DFT results

formula & space group & system & method & remark & result \\
\hline
hexagonal GST-147 & - & palladium-for-antimony substitution (site 2 of 2), 1 out of 16 & DFT (LDA) & doubtful: it includes the strain energy of another functional's geometry & substitution energy E_sub 0.21 eV \\
SnAuSb₂(110) & I4̄2d, #122 & thickness t = 9.0 Å & PBEsol+D3(BJ) & - & CBM depth below vacuum 4.50 eV \\